Simulation summary

When LaLiSe2 (#166) is calculated with r2SCAN+rVV10, the E_f is -2.0 eV/atom.